crystal, case, method, remark, stable charge state q at EF = EV (amorphous InGa3Zn2O8) [e], stable charge state at the CBM of amorphous InGa3Zn2O8 [e]
Mg-on-Ga substitutional defect near the amorphous HfO2/amorphous InGa3Zn2O8 heterointerface, "at a depth of 0.5 Å in amorphous InGa3Zn2O8 from interface 2, 4-fold coordinated by O", HISS, one site in one model; shallow levels aren't counted, 1, -1